Relaxed structures from a DFT study of these cases:
- a Si vacancy with added H near the interface of SiO2 on Si(001) (model 2)
- a Si vacancy near the interface of SiO2 on Si(001) (model 2)

They can include metastable forms and reference structures, such as a clean host or a free molecule. Learned potentials proposed many of the starting structures, and made any amorphous part.

A periodic cell (H6O84Si166, charge -3, net moment 1 μB), relaxed in r2SCAN:
256
Lattice="12.1738 0 0 0 12.1738 0 0.0833 -0.0539 29.9199" pbc="T T T"
H 12.065 8.138 0.064
Si 9.023 6.911 0.224
Si 7.006 10.714 0.57
Si 4.089 5.219 0.668
O 7.821 7.917 0.666
Si 0.902 0.389 0.865
O 8.54 5.534 0.923
H 3.491 1.216 1.09
Si 10.037 2.994 1.114
O 3.837 6.768 1.063
Si 11.118 7.719 1.114
Si 4.879 1.73 1.229
Si 12.176 4.071 1.248
O 2.012 11.391 1.152
Si 10.879 11.621 1.293
O 2.957 9.072 1.884
Si 7.292 8.809 1.974
Si 6.112 0.022 2.239
Si 1.109 2.308 2.341
Si 8.703 4.564 2.251
Si 4.713 3.733 2.378
Si 3.516 7.623 2.428
Si 9.886 1.137 2.508
Si 12.024 6.043 2.49
Si 10.956 9.624 2.489
Si 2.48 10.533 2.473
Si 5.562 7.971 3.522
Si 6.713 4.239 3.553
Si 8.995 9.15 3.647
Si 4.316 11.468 3.641
Si 7.896 0.632 3.664
Si 2.941 2.977 3.708
Si 1.773 6.651 3.724
Si 10.231 5.434 3.836
Si 11.608 1.79 3.913
Si 0.604 10.193 3.852
Si 6.086 6.091 4.906
Si 3.648 1.136 5.008
Si 7.268 2.447 5.019
Si 4.909 9.68 5.036
Si 8.459 10.96 5.044
Si 2.363 4.812 5.075
Si 9.619 7.318 5.074
Si 10.922 3.64 5.187
Si 1.19 8.402 5.196
Si 0.015 12.076 5.165
Si 4.257 5.451 6.341
Si 5.451 1.791 6.402
Si 7.82 6.666 6.421
Si 3.073 9.066 6.434
Si 6.672 10.323 6.437
Si 10.298 11.512 6.447
Si 1.863 0.536 6.454
Si 9.067 3.01 6.463
Si 0.582 4.242 6.512
Si 11.475 7.849 6.471
Si 9.692 1.174 7.806
Si 1.215 2.374 7.806
Si 4.838 3.632 7.757
Si 8.455 4.848 7.808
Si 3.641 7.238 7.782
Si 7.24 8.486 7.8
Si 10.909 9.69 7.812
Si 2.453 10.89 7.812
Si 6.053 12.133 7.793
Si 12.119 6.059 7.856
Si 0.591 10.294 9.142
Si 7.868 0.567 9.162
Si 11.546 1.761 9.155
Si 3.03 3.009 9.162
Si 6.633 4.232 9.175
Si 10.287 5.433 9.185
Si 1.807 6.679 9.167
Si 5.422 7.878 9.177
Si 9.076 9.073 9.15
Si 4.254 11.511 9.194
Si 3.643 1.173 10.536
Si 7.21 2.375 10.527
Si 10.918 3.588 10.513
Si 2.411 4.846 10.518
Si 6.035 6.072 10.546
Si 9.704 7.282 10.537
Si 1.198 8.504 10.549
Si 8.487 10.904 10.503
Si 12.167 12.099 10.524
Si 4.804 9.675 10.582
Si 9.063 2.953 11.833
Si 1.83 0.518 11.888
Si 0.576 4.228 11.856
Si 4.219 5.442 11.921
Si 7.872 6.707 11.885
Si 11.537 7.899 11.897
Si 6.662 10.338 11.866
Si 10.332 11.46 11.868
Si 5.398 1.825 11.975
Si 2.981 9.051 12
Si 8.419 4.796 13.137
Si 9.67 1.099 13.178
Si 1.274 2.394 13.154
Si 12.144 6.071 13.218
Si 7.311 8.58 13.25
Si 10.972 9.703 13.337
Si 6 12.11 13.274
Si 4.737 3.659 13.366
Si 3.577 7.183 13.371
Si 2.413 10.905 13.372
Si 11.563 1.771 14.363
Si 10.234 5.42 14.435
Si 7.852 0.51 14.582
Si 6.665 4.294 14.612
Si 5.505 7.895 14.567
Si 2.842 3.18 14.73
Si 9.13 9.151 14.709
Si 1.727 6.511 14.769
Si 0.591 10.328 14.792
Si 4.257 11.485 14.762
Si 11.123 3.632 15.668
Si 7.44 2.438 15.843
Si 3.674 1.307 15.893
Si 9.446 7.113 15.879
Si 12.168 0.174 15.957
Si 6.392 6.235 15.95
Si 1.16 8.4 16.094
Si 4.872 9.565 16.119
Si 8.526 11.008 16.14
Si 1.024 4.691 16.298
O 7.949 6.674 16.516
Si 4.226 6.101 16.839
Si 9.458 2.681 17.087
Si 10.14 0.35 17.186
Si 5.568 1.995 17.17
Si 11.516 7.211 17.154
Si 1.793 1.034 17.255
O 0.073 5.768 17.26
Si 3.274 8.217 17.314
Si 6.778 10.005 17.515
O 5.38 3.401 17.964
Si 1.562 3.274 18.113
H 2.071 0.045 18.326
O 5.869 0.901 18.343
O 9.151 3.458 18.539
Si 4.309 4.5 18.5
O 11.21 7.57 18.727
O 10.447 10.092 18.76
O 2.95 3.677 18.888
O 3.045 8.546 18.933
Si 6.021 11.617 18.997
O 0.411 3.399 19.305
Si 10.661 11.631 19.251
Si 7.254 8.542 19.417
O 6.422 7.138 19.54
Si 10.383 8.679 19.526
O 8.842 8.236 19.697
O 4.593 11.192 19.655
O 12.175 11.81 19.848
O 4.922 4.98 19.943
Si 9.009 3.195 20.123
O 7.051 11.721 20.258
O 8.095 1.897 20.386
Si 3.002 8.281 20.517
O 9.678 11.933 20.523
Si 5.461 6.345 20.582
H 6.775 9.314 20.588
O 2.469 0.005 20.808
O 10.46 2.866 20.75
Si 12.059 3.067 20.784
Si 8.24 0.385 20.93
O 11.187 8.946 20.907
O 8.341 4.425 20.956
O 4.182 7.269 21
O 1.52 7.777 20.965
Si 3.72 11.175 20.999
Si 0.89 0.174 21.088
O 3.194 9.684 21.299
O 0.58 1.727 21.354
Si 0.125 8.103 21.717
O 0.168 4.208 21.889
O 6.343 5.89 21.887
O 11.56 6.704 22.012
Si 7.398 4.716 22.249
O 4.618 11.598 22.275
H 8.124 0.333 22.393
O 0.583 11.521 22.433
O 6.674 3.326 22.702
Si 11.988 5.421 22.868
O 0.38 8.96 23.074
Si 0.102 10.481 23.543
O 8.265 5.175 23.555
O 4.999 1.544 23.692
O 1.13 5.81 23.709
Si 4.64 -0.02 23.778
O 10.702 10.774 23.8
Si 6.138 2.611 24.049
O 10.84 5.161 23.962
O 3.192 11.957 24.47
Si 9.434 4.744 24.593
O 5.736 11.407 24.688
O 9.533 3.135 24.762
O 8.215 10.598 24.784
O 7.312 1.826 24.858
O 5.584 6.344 24.928
O 0.945 10.699 24.92
O 5.479 3.739 24.991
O 3.216 5.206 24.99
O 6.31 8.867 24.95
Si 9.726 11.078 25.046
Si 1.63 5.392 25.17
O 9.643 0.513 25.285
Si 6.74 10.366 25.376
Si 8.809 1.888 25.479
Si 4.729 5.074 25.457
Si 2.401 11.053 25.54
O 0.958 3.961 25.586
Si 6.025 7.58 25.866
O 3.259 9.723 25.895
O 9.206 5.454 26.044
O 1.266 6.594 26.203
O 10.314 10.157 26.234
O 2.916 2.522 26.54
O 7.355 7.212 26.708
O 0.459 1.547 26.829
Si 1.364 2.916 26.767
O 4.822 7.894 26.898
O 6.693 10.488 27.006
O 2.204 11.803 26.958
O 8.739 2.212 27.055
O 4.734 5.116 27.073
H 3.596 2.583 27.219
Si 8.268 5.996 27.259
Si 3.712 8.993 27.28
O 12.017 8.486 27.498
Si 1.084 7.407 27.599
Si 11.132 9.862 27.585
Si 0.907 0.235 27.71
O 7.294 4.778 27.729
O 12.03 11.19 27.843
O 2.419 8.276 27.932
O 5.429 2.882 28.077
O 1.102 3.698 28.137
Si 5.758 4.477 28.135
O 5.522 0.27 28.255
O 4.418 10.037 28.307
Si 5.845 10.84 28.38
O 9.257 0.121 28.509
O 9.119 6.56 28.52
Si 8.863 1.692 28.568
O 0.908 6.263 28.744
O 10.009 9.776 28.769
Si 5.853 1.646 29.061
O 1.23 0.75 29.209
O 7.445 1.809 29.328
Si 1.285 4.766 29.321
O 9.884 2.61 29.41
O 5.461 5.112 29.581
Si 9.375 11.068 29.613
O 2.866 4.696 29.736

A periodic cell (H6O84Si166, charge -2), relaxed in r2SCAN:
256
Lattice="12.1738 0 0 0 12.1738 0 0.0833 -0.0539 29.9199" pbc="T T T"
H 12.084 8.152 0.068
Si 9.036 6.914 0.209
Si 7.014 10.716 0.567
Si 4.094 5.221 0.661
O 7.821 7.896 0.673
Si 0.903 0.392 0.856
O 8.577 5.533 0.921
H 3.497 1.204 1.112
Si 10.041 2.984 1.122
O 3.845 6.77 1.061
Si 11.129 7.726 1.106
Si 4.883 1.727 1.228
Si 0.005 4.072 1.238
O 2.013 11.397 1.156
Si 10.882 11.619 1.292
O 2.955 9.072 1.891
Si 7.292 8.804 1.961
Si 6.116 0.023 2.235
Si 8.705 4.566 2.247
Si 1.104 2.312 2.336
Si 4.713 3.731 2.372
Si 3.513 7.621 2.423
Si 9.888 1.125 2.513
Si 12.025 6.043 2.482
Si 10.96 9.624 2.489
Si 2.481 10.534 2.472
Si 5.556 7.97 3.525
Si 6.708 4.24 3.555
Si 8.999 9.156 3.648
Si 4.318 11.466 3.639
Si 7.894 0.633 3.667
Si 2.936 2.983 3.702
Si 1.769 6.652 3.72
Si 10.239 5.434 3.839
Si 11.612 1.789 3.912
Si 0.605 10.197 3.852
Si 6.093 6.093 4.919
Si 3.645 1.137 5.004
Si 7.267 2.446 5.026
Si 4.908 9.683 5.042
Si 2.358 4.814 5.073
Si 9.602 7.317 5.074
Si 8.456 10.962 5.05
Si 10.928 3.633 5.19
Si 1.192 8.403 5.191
Si 12.187 12.079 5.166
Si 4.254 5.45 6.337
Si 5.446 1.791 6.397
Si 7.815 6.669 6.435
Si 3.072 9.065 6.433
Si 6.67 10.323 6.442
Si 10.295 11.515 6.445
Si 1.862 0.537 6.453
Si 9.068 3.011 6.464
Si 0.582 4.245 6.512
Si 11.47 7.855 6.455
Si 9.69 1.173 7.808
Si 1.213 2.376 7.806
Si 4.837 3.631 7.754
Si 8.452 4.846 7.812
Si 12.11 6.062 7.85
Si 3.642 7.24 7.779
Si 7.236 8.489 7.808
Si 10.902 9.69 7.807
Si 2.454 10.891 7.811
Si 6.048 12.136 7.792
Si 0.589 10.291 9.138
Si 7.864 0.569 9.162
Si 11.545 1.76 9.157
Si 3.027 3.011 9.162
Si 6.63 4.23 9.177
Si 10.284 5.435 9.188
Si 1.8 6.68 9.162
Si 5.417 7.878 9.181
Si 9.075 9.074 9.153
Si 4.251 11.513 9.196
Si 3.64 1.175 10.537
Si 7.207 2.375 10.528
Si 10.916 3.588 10.512
Si 2.405 4.848 10.514
Si 6.032 6.072 10.547
Si 9.701 7.283 10.539
Si 1.196 8.504 10.545
Si 8.482 10.905 10.502
Si 12.165 12.097 10.52
Si 4.799 9.676 10.584
Si 9.062 2.953 11.832
Si 1.827 0.517 11.885
Si 0.573 4.229 11.854
Si 4.215 5.443 11.919
Si 7.869 6.707 11.886
Si 11.536 7.896 11.896
Si 6.658 10.337 11.865
Si 10.33 11.459 11.864
Si 5.396 1.825 11.975
Si 2.977 9.051 11.999
Si 8.417 4.797 13.135
Si 9.669 1.098 13.175
Si 1.271 2.394 13.151
Si 12.147 6.07 13.22
Si 7.308 8.58 13.25
Si 10.97 9.702 13.335
Si 5.997 12.109 13.273
Si 4.735 3.658 13.364
Si 3.575 7.182 13.371
Si 2.41 10.905 13.371
Si 11.561 1.77 14.361
Si 10.233 5.42 14.432
Si 7.852 0.507 14.579
Si 6.662 4.293 14.609
Si 5.501 7.897 14.565
Si 2.841 3.177 14.726
Si 9.127 9.152 14.708
Si 1.734 6.504 14.776
Si 0.588 10.327 14.791
Si 4.255 11.484 14.761
Si 11.116 3.63 15.664
Si 7.439 2.436 15.838
Si 3.673 1.305 15.891
Si 6.389 6.235 15.945
Si 9.444 7.113 15.877
Si 12.165 0.172 15.955
Si 1.16 8.398 16.091
Si 4.872 9.567 16.119
Si 8.524 11.007 16.141
Si 1.012 4.687 16.301
O 7.946 6.671 16.508
Si 4.22 6.105 16.831
Si 9.454 2.679 17.087
Si 10.139 0.348 17.188
Si 5.567 1.994 17.166
Si 11.513 7.213 17.154
Si 1.791 1.03 17.252
O 0.067 5.768 17.257
Si 3.272 8.222 17.315
Si 6.776 10.005 17.515
O 5.38 3.407 17.948
Si 1.559 3.267 18.114
H 2.07 0.037 18.318
O 5.869 0.904 18.34
O 9.149 3.458 18.535
Si 4.307 4.498 18.493
O 11.21 7.575 18.724
O 10.435 10.092 18.761
O 2.95 3.672 18.878
O 3.047 8.549 18.932
Si 6.021 11.62 18.997
O 0.41 3.393 19.303
Si 10.661 11.628 19.255
Si 7.25 8.54 19.418
O 6.412 7.141 19.535
Si 10.376 8.678 19.526
O 8.837 8.226 19.689
O 4.595 11.194 19.655
O 12.178 11.801 19.844
O 4.918 4.981 19.932
Si 9.007 3.197 20.121
O 7.058 11.72 20.252
O 8.093 1.899 20.381
Si 3 8.284 20.517
O 9.683 11.941 20.526
Si 5.454 6.345 20.58
H 6.777 9.315 20.587
O 10.457 2.871 20.747
O 2.47 0.004 20.805
Si 12.057 3.062 20.784
Si 8.241 0.388 20.929
O 11.177 8.944 20.908
O 8.336 4.427 20.952
O 4.173 7.264 20.998
O 1.515 7.787 20.959
Si 3.723 11.176 21
Si 0.891 0.168 21.087
O 3.2 9.684 21.3
O 0.573 1.72 21.351
Si 0.119 8.102 21.714
O 0.172 4.201 21.89
O 6.336 5.887 21.883
O 11.562 6.698 22.001
Si 7.394 4.715 22.246
O 4.62 11.601 22.276
H 8.12 0.336 22.392
O 0.586 11.514 22.431
O 6.672 3.325 22.702
Si 11.989 5.419 22.862
O 0.37 8.954 23.075
Si 0.099 10.476 23.541
O 8.263 5.175 23.551
O 4.996 1.545 23.699
O 1.129 5.81 23.706
Si 4.639 -0.019 23.779
O 10.701 10.778 23.802
Si 6.137 2.611 24.05
O 10.84 5.162 23.957
O 3.189 11.953 24.469
Si 9.435 4.745 24.585
O 5.732 11.41 24.697
O 9.534 3.137 24.763
O 8.214 10.602 24.791
O 7.311 1.827 24.862
O 5.58 6.346 24.928
O 0.942 10.692 24.922
O 5.483 3.74 24.995
O 3.213 5.199 24.994
O 6.308 8.87 24.955
Si 9.725 11.082 25.046
Si 1.627 5.39 25.165
O 9.643 0.515 25.295
Si 6.737 10.369 25.378
Si 8.809 1.891 25.479
Si 4.729 5.073 25.454
Si 2.399 11.048 25.536
O 0.953 3.96 25.586
Si 6.023 7.581 25.866
O 3.26 9.721 25.898
O 9.207 5.455 26.038
O 1.266 6.59 26.203
O 10.313 10.16 26.236
O 2.912 2.502 26.535
O 7.352 7.211 26.709
O 0.454 1.545 26.829
Si 1.364 2.911 26.758
O 4.823 7.892 26.904
O 6.692 10.487 27.013
O 2.202 11.797 26.957
O 8.739 2.218 27.059
O 4.735 5.114 27.074
H 3.602 2.599 27.199
Si 8.27 5.996 27.249
Si 3.709 8.988 27.281
O 12.015 8.483 27.502
Si 1.083 7.406 27.594
Si 11.134 9.861 27.582
Si 0.907 0.233 27.704
O 7.3 4.778 27.734
O 2.417 8.272 27.935
O 12.029 11.189 27.855
O 5.432 2.881 28.077
O 1.113 3.691 28.135
Si 5.763 4.476 28.129
O 5.516 0.261 28.271
O 4.415 10.028 28.317
Si 5.838 10.831 28.378
O 9.268 0.13 28.516
O 9.123 6.562 28.513
Si 8.859 1.698 28.567
O 0.906 6.262 28.745
O 10.011 9.775 28.772
Si 5.852 1.644 29.058
O 1.231 0.752 29.206
O 7.443 1.797 29.334
Si 1.29 4.765 29.31
O 9.866 2.624 29.425
O 5.466 5.106 29.58
Si 9.382 11.07 29.605
O 2.866 4.693 29.745

A periodic cell (H6O84Si166, charge -1, net moment 1 μB), relaxed in r2SCAN:
256
Lattice="12.1738 0 0 0 12.1738 0 0.0833 -0.0539 29.9199" pbc="T T T"
H 12.096 8.153 0.071
Si 9.043 6.916 0.212
Si 7.02 10.719 0.567
Si 4.103 5.223 0.662
O 7.83 7.9 0.677
Si 0.911 0.394 0.856
O 8.582 5.538 0.93
H 3.505 1.205 1.123
Si 10.047 2.986 1.121
O 3.858 6.772 1.064
Si 11.137 7.728 1.106
Si 4.891 1.729 1.231
Si 0.012 4.074 1.235
O 2.022 11.401 1.159
Si 10.89 11.622 1.294
O 2.964 9.074 1.895
Si 7.3 8.808 1.962
Si 6.126 0.026 2.236
Si 8.713 4.567 2.25
Si 1.111 2.315 2.335
Si 4.721 3.733 2.374
Si 3.523 7.623 2.423
Si 9.897 1.128 2.514
Si 12.032 6.044 2.481
Si 10.969 9.626 2.489
Si 2.49 10.537 2.472
Si 5.565 7.972 3.526
Si 6.715 4.241 3.557
Si 9.008 9.159 3.649
Si 4.329 11.469 3.639
Si 7.904 0.634 3.669
Si 2.944 2.985 3.701
Si 1.777 6.653 3.718
Si 10.248 5.435 3.841
Si 11.62 1.791 3.911
Si 0.613 10.199 3.851
Si 6.102 6.096 4.919
Si 3.654 1.139 5.003
Si 7.275 2.446 5.028
Si 4.917 9.685 5.041
Si 2.366 4.816 5.071
Si 9.611 7.32 5.074
Si 8.467 10.963 5.051
Si 10.937 3.635 5.191
Si 1.201 8.405 5.188
Si 0.022 12.081 5.163
Si 4.263 5.452 6.335
Si 5.453 1.791 6.397
Si 7.824 6.672 6.434
Si 3.08 9.067 6.431
Si 6.678 10.325 6.441
Si 10.308 11.515 6.444
Si 1.871 0.539 6.451
Si 9.076 3.013 6.463
Si 0.592 4.247 6.51
Si 11.48 7.858 6.454
Si 9.7 1.174 7.804
Si 1.222 2.378 7.803
Si 4.845 3.633 7.751
Si 8.46 4.849 7.81
Si 12.118 6.064 7.847
Si 3.65 7.243 7.775
Si 7.244 8.492 7.807
Si 10.917 9.692 7.809
Si 2.463 10.892 7.808
Si 6.055 12.135 7.792
Si 9.085 9.079 9.15
Si 0.604 10.296 9.142
Si 7.874 0.57 9.155
Si 11.554 1.762 9.152
Si 3.037 3.012 9.157
Si 6.637 4.233 9.173
Si 10.293 5.437 9.184
Si 1.809 6.683 9.157
Si 5.424 7.881 9.178
Si 4.256 11.511 9.196
Si 3.647 1.175 10.533
Si 7.218 2.377 10.52
Si 10.923 3.588 10.506
Si 2.412 4.849 10.507
Si 6.037 6.076 10.542
Si 9.708 7.286 10.532
Si 1.21 8.502 10.548
Si 8.494 10.911 10.499
Si 12.175 12.103 10.52
Si 4.806 9.674 10.588
Si 9.072 2.951 11.826
Si 0.583 4.223 11.845
Si 1.835 0.527 11.886
Si 4.22 5.441 11.912
Si 7.874 6.711 11.876
Si 11.54 7.909 11.891
Si 6.667 10.346 11.858
Si 10.338 11.47 11.862
Si 5.411 1.817 11.962
Si 2.984 9.053 12.015
Si 8.428 4.801 13.118
Si 9.68 1.107 13.179
Si 1.281 2.402 13.159
Si 12.124 6.062 13.195
Si 7.323 8.589 13.235
Si 4.743 3.646 13.339
Si 10.971 9.712 13.331
Si 6.011 12.112 13.272
Si 3.568 7.168 13.377
Si 2.412 10.913 13.374
Si 11.571 1.782 14.368
Si 10.228 5.423 14.433
Si 5.504 7.929 14.543
Si 7.863 0.511 14.581
Si 6.676 4.264 14.579
Si 2.87 3.173 14.723
Si 9.128 9.168 14.707
Si 1.668 6.523 14.754
Si 0.58 10.354 14.787
Si 4.26 11.495 14.753
Si 11.119 3.643 15.667
Si 7.455 2.437 15.843
Si 3.681 1.302 15.899
Si 6.417 6.236 15.867
Si 9.439 7.125 15.863
Si 12.163 0.186 15.967
Si 1.106 8.412 16.079
Si 4.88 9.591 16.111
Si 8.528 11.015 16.149
Si 0.99 4.727 16.341
O 7.93 6.675 16.479
Si 4.349 6.196 17.022
Si 9.464 2.687 17.105
Si 10.142 0.353 17.209
Si 5.582 1.983 17.164
Si 11.475 7.227 17.18
Si 1.795 1.039 17.258
O 0.048 5.793 17.297
Si 3.217 8.291 17.282
Si 6.776 10.011 17.521
O 5.373 3.401 17.942
Si 1.545 3.271 18.125
H 2.07 0.058 18.335
O 5.899 0.908 18.345
O 9.142 3.47 18.543
Si 4.317 4.453 18.559
O 11.159 7.594 18.738
O 10.374 10.104 18.797
O 2.938 3.673 18.897
O 3.049 8.53 18.91
Si 6.032 11.625 19.01
O 0.396 3.391 19.305
Si 10.653 11.634 19.284
Si 7.21 8.531 19.425
O 6.364 7.126 19.506
Si 10.33 8.688 19.561
O 8.792 8.224 19.723
O 4.599 11.214 19.654
O 12.18 11.779 19.848
O 4.931 4.949 19.979
Si 8.996 3.208 20.133
O 7.081 11.71 20.251
O 8.077 1.911 20.383
Si 2.984 8.283 20.506
Si 5.447 6.34 20.604
H 6.702 9.296 20.586
O 9.694 11.981 20.556
O 2.469 0.004 20.801
O 10.447 2.878 20.753
Si 12.047 3.061 20.793
Si 8.239 0.406 20.947
O 1.491 7.809 20.928
O 11.144 8.944 20.932
O 8.325 4.443 20.954
O 4.145 7.244 20.982
Si 3.725 11.183 21.001
Si 0.889 0.16 21.093
O 0.562 1.712 21.341
O 3.209 9.682 21.273
Si 0.106 8.106 21.72
O 0.177 4.2 21.888
O 6.349 5.918 21.894
O 11.568 6.693 21.998
Si 7.399 4.731 22.262
O 4.621 11.594 22.278
H 8.099 0.356 22.406
O 0.594 11.509 22.436
O 6.665 3.346 22.707
Si 11.996 5.417 22.867
O 0.377 8.954 23.075
O 8.275 5.187 23.557
Si 0.105 10.476 23.553
O 5.006 1.544 23.683
O 1.139 5.811 23.702
Si 4.646 -0.019 23.783
O 10.708 10.778 23.807
O 10.848 5.161 23.959
Si 6.137 2.616 24.053
O 3.196 11.955 24.47
Si 9.444 4.748 24.595
O 5.742 11.411 24.694
O 9.536 3.14 24.765
O 8.22 10.6 24.791
O 7.315 1.833 24.857
O 5.594 6.34 24.932
O 0.953 10.69 24.927
O 5.475 3.735 25.001
O 3.219 5.214 24.998
O 6.313 8.869 24.954
Si 9.729 11.084 25.052
Si 1.632 5.395 25.167
O 9.645 0.518 25.292
Si 6.744 10.367 25.379
Si 8.811 1.894 25.48
Si 4.732 5.075 25.462
Si 2.409 11.051 25.542
O 0.959 3.964 25.583
Si 6.032 7.58 25.868
O 3.272 9.726 25.901
O 9.218 5.459 26.045
O 1.261 6.595 26.2
O 10.319 10.166 26.242
O 2.921 2.513 26.519
O 7.362 7.215 26.712
O 0.462 1.548 26.83
Si 1.373 2.914 26.754
O 4.829 7.89 26.903
O 6.697 10.489 27.013
O 2.211 11.803 26.961
O 8.737 2.217 27.06
O 4.74 5.116 27.081
H 3.604 2.577 27.194
Si 8.277 5.999 27.254
Si 3.717 8.986 27.282
O 12.02 8.486 27.506
Si 1.087 7.408 27.594
Si 11.142 9.865 27.587
Si 0.913 0.236 27.706
O 7.307 4.781 27.735
O 2.423 8.271 27.933
O 12.037 11.192 27.86
O 5.441 2.88 28.079
O 1.128 3.692 28.134
Si 5.771 4.476 28.132
O 5.518 0.26 28.274
O 4.422 10.024 28.322
Si 5.842 10.831 28.379
O 9.277 0.132 28.518
O 9.13 6.563 28.519
Si 8.863 1.699 28.569
O 0.913 6.263 28.745
O 10.018 9.777 28.777
Si 5.858 1.643 29.058
O 1.239 0.756 29.209
O 7.448 1.792 29.34
Si 1.299 4.767 29.307
O 9.868 2.626 29.427
O 5.476 5.104 29.586
Si 9.389 11.072 29.607
O 2.872 4.696 29.752
